Simulation summary

1. Rb<sub>2</sub>PdBr<sub>2</sub>Cl<sub>2</sub> (Cmmm, no. 65): r2SCAN+rVV10 shortest Pd–Cl bond length 2.32 Å, shortest Pd–Br bond length 2.46 Å, shortest Rb–Cl bond length 3.31 Å
2. Ca<sub>3</sub>IrZn (P2<sub>1</sub>/c, no. 14): r2SCAN shortest Ir–Zn bond length 2.49 Å, shortest Ca–Ir bond length 2.84 Å
3. cesium lead vanadium oxide (CsPbVO4) (P21/m): r2SCAN shortest V–O bond length 1.68 Å, shortest Pb–O bond length 2.31 Å, shortest Cs–O bond length 3.15 Å
4. Rb<sub>3</sub>LaEr<sub>2</sub>Te<sub>6</sub> (C2/m, no. 12): r2SCAN+rVV10 shortest Er–Te bond length 3.08 Å, shortest La–Te bond length 3.21 Å, shortest Rb–Te bond length 3.55 Å
5. LaCu<sub>9</sub>Sn<sub>4</sub> (I4/mcm, no. 140): r2SCAN nearest-neighbour Cu–Cu distance 2.51 Å, shortest Cu–Sn bond length 2.58 Å, shortest La–Sn bond length 3.49 Å
6. La4N (Pm-3m): r2SCAN+rVV10 shortest La–N bond length 2.61 Å, nearest-neighbour La–La distance 3.69 Å
7. LuPo (Fm-3m, no. 225): r2SCAN+rVV10 shortest Lu–Po bond length 3.09 Å
8. Pb2CuPaS5 (Cmc21): r2SCAN shortest Cu–S bond length 2.29 Å, shortest Pa–S bond length 2.61 Å, shortest Pb–S bond length 2.83 Å
9. LiCdWF<sub>8</sub> (I-4, no. 82): r2SCAN+U shortest Li–F bond length 1.88 Å, shortest W–F bond length 1.97 Å, shortest Cd–F bond length 2.29 Å
10. ScHfFeCo (F-43m, no. 216): r2SCAN shortest Hf–Fe bond length 2.71 Å, shortest Sc–Co bond length 2.71 Å, shortest Sc–Fe bond length 2.71 Å
11. La<sub>4</sub>Sb<sub>2</sub>PSe (P2/m, no. 10): r2SCAN+rVV10 shortest La–P bond length 3.05 Å, shortest La–Se bond length 3.11 Å, shortest La–Sb bond length 3.18 Å
12. SrYAgSe<sub>2</sub>S (Cmcm, no. 63): r2SCAN shortest Ag–S bond length 2.54 Å, shortest Ag–Se bond length 2.60 Å, shortest Y–S bond length 2.84 Å, shortest Sr–S bond length 3.02 Å
13. FePd<sub>2</sub>Pt<sub>6</sub> (P4<sub>2</sub>/mnm, no. 136): r2SCAN shortest Pd–Pt bond length 2.70 Å, shortest Fe–Pt bond length 2.72 Å, nearest-neighbour Pt–Pt distance 2.73 Å
14. NbCoNi<sub>2</sub> (P4/mmm, no. 123): r2SCAN shortest Nb–Co bond length 2.52 Å, nearest-neighbour Ni–Ni distance 2.52 Å
15. EuHAt (P4/nmm, no. 129): r2SCAN+rVV10 shortest Eu–H bond length 2.44 Å, shortest Eu–At bond length 3.42 Å
16. NiCrSe4 (C2/m): r2SCAN+rVV10 shortest Ni–Se bond length 2.39 Å, shortest Cr–Se bond length 2.47 Å
17. NiCoPd<sub>2</sub>Te<sub>6</sub> (R3, no. 146): r2SCAN shortest Co–Te bond length 2.58 Å, shortest Ni–Te bond length 2.61 Å, shortest Pd–Te bond length 2.69 Å
18. PuS<sub>2</sub>O<sub>9</sub> (P-1, no. 2): r2SCAN+U shortest S–O bond length 1.42 Å, shortest Pu–O bond length 1.72 Å
19. CaSnGe (P3m1): r2SCAN shortest Sn–Ge bond length 2.72 Å, shortest Ca–Ge bond length 2.99 Å
20. Y<sub>2</sub>ScZrN<sub>4</sub> (P2/m, no. 10): r2SCAN shortest Zr–N bond length 2.28 Å, shortest Sc–N bond length 2.30 Å, shortest Y–N bond length 2.40 Å
21. V2Fe3Ge (P63/mmc): r2SCAN nearest-neighbour Fe–Fe distance 2.30 Å, shortest Fe–Ge bond length 2.44 Å, shortest V–Ge bond length 2.79 Å
22. C<sub>16</sub>H<sub>28</sub>Cl<sub>2</sub>N<sub>4</sub>PdS<sub>2</sub> (P-1, no. 2): r2SCAN+rVV10 shortest H–C bond length 1.08 Å, shortest N–C bond length 1.35 Å, shortest C–S bond length 1.81 Å, shortest Pd–C bond length 2.02 Å, shortest Pd–Cl bond length 2.32 Å
23. ZrPdGa (P-6m2, no. 187): r2SCAN shortest Pd–Ga bond length 2.54 Å, shortest Zr–Pd bond length 2.98 Å
24. Ga<sub>2</sub>GeTe (I-42d, no. 122): r2SCAN+rVV10 shortest Ga–Ge bond length 2.43 Å, shortest Ga–Te bond length 2.73 Å